First-principles data

HfZrO4 [Pmmn] by DFT-PBE -> V/N 11.4 A^3/atom